1. the reaction CHN(C)CHCHN* → CHCHN* + CHNC* on Co/Si-terminated CoSi2(110): harmonic transition-state theory on RPBE//rev-vdW-DF2 (remark: the barrier may be far too high, as the path may not begin at the reactant's lowest pose) log10 of the backward rate constant in s⁻¹ (300 °C, per site at unit coverages) 2.2
2. amorphous In-Ga-O with In:Ga = 1:1, In atom (neighbours O at 2.08, 2.12, 2.16, 2.19 and 2.23 Å; nearest metal In at 3.23 Å; 3.54 Å from the defect) at an O vacancy (charge +2; the missing O was bonded to 3 In and 1 Ga; nearest metals In at 2.0 Å, In at 2.1 Å, Ga at 2.3 Å, In at 2.5 Å and Ga at 3.3 Å): HSE06 on r2SCAN geometries (remark: such values missed their lab check, which had only other elements; a learned potential made the glass) quadrupole coupling C_Q of ¹¹⁵In 131 MHz, field-gradient asymmetry η 0.71
3. amorphous InGaZnO_x (In/Ga/Zn molar ratio 1/1/4), metal with a share of the trapped electrons at an O vacancy holding one H (charge -1; with two electrons trapped on metals): r2SCAN ΔSCF (remark: not checked against measurements; a learned potential made the glass; without the cell's charged background, about 0.2 eV higher per unit of positive charge; most sites may ionize in a larger cell; some sites include a lasting rearrangement of the glass; most sites are probably less stable than at charge +1) core-level In 3d binding-energy shift (relative to its element's mean in the defect-free film, mean over 15 sites where that is In) -0.51 eV, core-level In 3d binding-energy shift (relative to its element's mean in the defect-free film, lowest of 15 sites where that is In) -0.98 eV, core-level In 3d binding-energy shift (relative to its element's mean in the defect-free film, highest of 15 sites where that is In) -0.01 eV, core-level In 3d binding-energy shift (relative to its element's mean in the defect-free film, mean over the 5 sites where it's bonded to 3 O) -0.50 eV, core-level In 3d binding-energy shift (relative to its element's mean in the defect-free film, mean over the 7 sites where it's bonded to 4 O) -0.57 eV, core-level Zn 2p binding-energy shift (relative to its element's mean in the defect-free film, mean over 14 sites where that is Zn) 0.02 eV
4. gallium nitride (GaN) (space group P6_3mc), N PKA, wurtzite-type, 192-atom supercell at 0 K, one trajectory with recoil energy 17.2 eV, recoil atom 4-fold coordinated by Ga, moving away from one bonding partner ~3° off their bond axis, 68° from head-on with a bonding partner, polar angle 107° from c, N atom 4.3 Å along the launch line and 1.4 Å off it: RPBE on r2SCAN geometries (remark: not checked against measurements) energy stored in the relaxed damage 7.71 eV
5. c-Si, substitutional tellurium adjacent to an oxygen interstitial (Te_Si–O_i), charge +1, spin 1/2, about Cs symmetry, nucleus: Si with 4 Si at 2.35 to 2.36 Å, 5.75 Å from the atom with the most spin, mean of 2 alike, the higher in isotropic coupling's size of 2 such: hybrid DFT (HSE06) (remark: probably depends on the cell's size; the isotropic part lacks core polarization) principal ²⁹Si hyperfine value (smallest in size) -22.0 MHz, principal ²⁹Si hyperfine value (middle in size) -22.0 MHz, principal ²⁹Si hyperfine value (largest in size) -23.2 MHz
6. clean β-Si3N4(0001) surface, Cl atom (bonded to Si of the surface) of the adsorbed product of the step SiCl3* → SiCl2* + Cl* (earlier: Si2Cl6 dissociates at its bond to SiCl3; SiCl3 = trichlorosilyl), adsorbed at a surface density of 0.67 × 10¹⁴ per cm²: r2SCAN+rVV10 (remark: the surface is metastable, as it has a lower form; the product may have lower forms) bond length Cl-Si (to the surface) 2.04 Å, height above the adsorbate-free surface's top heavy atom 1.6 Å
7. intermediate in the aqueous cleavage of the Si-C bond of SiF3-CH2OH (a cluster model of a low-k film, as made or after a plasma) by acid hydrolysis with H3O⁺, 3 further explicit waters, etchant at 1 mol/L, associative path; at this point: adduct: B3LYP-D4/C-PCM Si-C distance (bond to the leaving group) 1.891 Å, Si-O distance (new bond) 1.696 Å, angle between the new bond and the bond to the leaving group 123 degrees
8. SnO2(110) (rutile), hydroxylated, with 4.7 terminal OH/nm² and 4.7 bridging OH/nm², C atom (in C2H5O; bonded to 2 H, O and C) of the adsorbed product of the step OH* + EtOH → OEt* + H2O, adsorbed at a surface density of 0.78 × 10¹⁴ per cm²: r2SCAN+rVV10 (remark: the product may have lower forms) bond length C-H 1.09 Å, bond length C-O 1.44 Å, bond length C-C 1.51 Å, height above the adsorbate-free surface's top heavy atom 1.1 Å
9. clean W(110), F atom (bonded to 3 W of the surface; one of 2 alike) of reacted ClF3 (split into Cl (on W) and 3 × F (on W)), adsorbed at a surface density of 0.88 × 10¹⁴ per cm²: PBEsol ΔSCF on r2SCAN+rVV10 geometries (remark: not checked against measurements; other products may be lower) core-level F 1s binding-energy shift (relative to F bonded to Cl in gaseous ClF3, a mean over 3 such atoms, after adding the adsorbate-free surface's work function) -3.39 eV
10. amorphous In-Ga oxide (In:Ga = 2:1), O atom (bonded to 1 In and 2 Ga; 2.85 Å from the defect) at interstitial H (charge -1; as H on metal; nearest metals In at 1.8 Å, In at 2.0 Å, In at 2.1 Å, Ga at 3.2 Å and In at 3.5 Å): DFT (r2SCAN) (remark: not checked against measurements; a learned potential made the glass; usually not the lowest form at this charge; without the cell's charged background, about 0.2 eV higher per unit of positive charge; with the core hole its sign may differ) initial-state O 1s binding-energy shift (relative to its element's mean in the defect-free film) -0.42 eV, initial-state O 1s binding-energy shift (relative to the same atom without the defect) -0.04 eV
11. (101) face of alpha-cristobalite SiO2 carrying 4.9 hydroxyls per square nanometre as single silanols, C atom (in a molecule with no bond to the surface; bonded to 3 H and Si; one of 2 alike) of intact adsorbed SiMe2(OMe)2, adsorbed at a surface density of 0.61 × 10¹⁴ per cm²: r2SCAN on r2SCAN+rVV10 geometries Bader charge of C (ground state) -0.71 e, Bader charge of C (with the core hole, counting its charge) -1.41 e, adsorbate's gain of Bader electrons with the core hole (which overstates the charge transfer) 0.05, range of the initial-state C 1s shifts over the like atoms (highest less lowest) 0.29 eV
12. NiSi (space group Pnma), randomly placed S atoms on Si sites, 12.0 per 100 lattice sites, or 24% of the Si sites: DFT (PBEsol) density 6.03 g/cm³, volume change from the perfect crystal with as many sites (uncertain by 0.5 points or more) 2.1 %
13. copper iodide (CuI) (space group F-43m), under (111)[1-10] shear, all other stress components relaxed: DFT (r2SCAN) strain energy (at 21% shear strain) 41.1 meV/atom, strain energy (at 24.5% shear strain) 54.7 meV/atom, strain energy (at 28% shear strain) 69.7 meV/atom, strain energy (at 31.5% shear strain) 85.5 meV/atom, strain energy (at 35% shear strain) 102.0 meV/atom, strain energy (at 38.5% shear strain) 118.8 meV/atom
14. glassy La2Si2O7, one triplet O2 molecule, at one cell's bottleneck, in a ring of 2 La, 2 Si and 4 O atoms, centred 2 Å from the nearest atom of the undisturbed glass, closest contact O to O 2.37 Å: r2SCAN+rVV10 (remark: a learned potential made the glass; bonds of the glass change; the search can miss sites where the gas takes an electron or reacts; a lower path may be missing) length of the hop over the barrier 2.7 Å, largest net move of an atom of the glass in the hop over the barrier 0.4 Å, barrier of that single hop from its shallower side (at coarser settings) 0.09 eV, barrier of that single hop from its deeper side (at coarser settings) 0.59 eV
15. diffusion of tantalum along the Σ3 (111)[1-10] symmetrical tilt grain boundary in body-centered cubic molybdenum: DFT (PBEsol) (remark: the same calculation in r2SCAN missed its lab check) activation energy including any defect formation (along [1-10]) 2.21 eV, activation energy including any defect formation (along [11-2]) 2.21 eV, activation energy in the easiest direction minus the bulk's -2.08 eV, activation energy in the easiest direction minus the bulk's, plus the segregation energy -2.05 eV
16. otherwise H-covered Al0.5Ga0.5N(0001), reaction NH3(g) + CH3* → NH2* + CH4(g) (exchange with a surface group; the molecule's H atom bonds to the surface group's C atom, and the rest of the molecule stays on the surface) at a surface Ga atom, H on three top atoms in four, a neighbouring Ga bears H, 1.02 nm² cell: r2SCAN+rVV10 (remark: one random arrangement of the alloy) change in the cell's outward dipole (after the step, with any gaseous product gone, from the surface before the step) 0.27 e Å
17. gaseous GeHI, name: iodogermylene: G0W0@ωB97X-D3(BJ)//ωB97X-D3(BJ) binding energy of occupied level 1 (counted from the highest, with levels of like energy grouped) 9.1 eV, binding energy of occupied level 2 (counted from the highest, with levels of like energy grouped) 10.2 eV, binding energy of occupied level 3 (counted from the highest, with levels of like energy grouped) 11.7 eV, binding energy of occupied level 4 (counted from the highest, with levels of like energy grouped) 16.8 eV
18. initially bare monoclinic HfO2(-111), then modified (O replaced by 2 F: 0.8 per nm²), recoil ejection of HfF from the surface, kick along the outward normal to the group HfF as a whole with ligands that it shared with its neighbours, which has 6 Hf-O and 2 F-Hf bonds to the surface and whose Hf lies 1.59 Å below the highest atom, 1.31 nm² cell at 0 K: DFT (r2SCAN) mean length of its Hf-O bonds to the surface (before the kick) 2.17 Å, mean length of its F-Hf bonds to the surface (before the kick) 2.79 Å, Hf-F bond length within the group (before the kick) 2.02 Å, total Bader charge of the group (before the kick) 1.90 e, Bader charge of the kicked Hf (before the kick) 2.66 e, mean Bader charge of the Hf bonded to it (before the kick) 2.64 e
19. bare Ru(0001), band of the rock of CH3 bonded to three Ru (the lower in wavenumber of 2 such; one mode per cell) at the reacting site before the step Me* + H* → CH4 (earlier: CH4 dissociates at a bond to H), 1.0 nm² cell: DFT (PBEsol) (remark: not checked against measurements) infrared intensity (per cell, field normal to the surface) 0.4 km/mol
20. 4H-SiC (space group P6_3mc), cobalt-for-silicon substitution (Co_Si), 4H polytype, charge +1, on the Si site with 4 C at 1.89 to 1.90 Å, atom: Si with 4 C at 1.87 to 1.91 Å, 3.1 Å from the defect: DFT (r2SCAN) Bader charge of Si (ground state) 2.71 e, change in the Bader charge of Si (from the perfect crystal) -0.02 e
21. Ir(Me-amd)(CO)2* -> Ir(CH3NC(CH3)NCH2)(CO)2* + H* on Ir(111) with 6.2×10¹⁴ CN cm⁻² preadsorbed, 1.61 nm² cell, Me-amd: N,N'-dimethylacetamidinate: harmonic transition-state theory on optB88-vdW//rev-vdW-DF2 (remark: the same calculation in rev-vdW-DF2 missed its lab check on clean surfaces' barriers; the layer rearranges into a higher form than its reference, and a lower one may exist; the search may have missed a lower arrangement of the layer) log10 of the forward rate constant in s⁻¹ (200 °C) 0.9, log10 of the forward rate constant in s⁻¹ (300 °C) 2.6, log10 of the forward rate constant in s⁻¹ (400 °C) 3.9, log10 of the reaction probability per collision from the gas (300 °C, if the layer doesn't block it) 0.0
22. additional C atom in a-Ta75Si25, averaged over cells, excluding ZPE: PBEsol on rescaled r2SCAN geometries (remark: not checked against measurements; for H in metallic glasses such barriers are mostly above the measured ones; a learned potential made the glass) activation energy of permeation (per atom, from diamond) 0.86 eV
23. elementary step NiCl2* → NiCl* + Cl* on NiAl(110) (Al/Ni termination, CH3 precoverage 7.5 nm⁻²), supercell area of 0.94 nm²: r2SCAN+rVV10//rev-vdW-DF2 (remark: the same calculation in rev-vdW-DF2 missed its lab check on clean surfaces' barriers; the layer rearranges into a higher form than its reference, and a lower one may exist; the layer has a lower arrangement that the search missed; the saddle has no imaginary mode on a rigid slab; the barrier may be too low, as DFT didn't follow the whole path) activation barrier from the adsorbed reactant 0.57 eV
24. amorphous InGaZnO_x (In/Ga/Zn molar ratio 3/1/2), O atom (bonded to 2 In and 2 Zn; 2.79 Å from the defect) at interstitial H (charge -1; as H on metal; nearest metals Zn at 1.6 Å, Zn at 1.8 Å, Zn at 3.0 Å, Zn at 3.6 Å and Ga at 3.7 Å): DFT (r2SCAN) (remark: such values missed their lab check; a learned potential made the glass; usually not the lowest form at this charge; includes a lasting rearrangement of the glass; the sign means little, as η is near 1) quadrupole coupling C_Q of ¹⁷O 1.35 MHz, field-gradient asymmetry η 0.99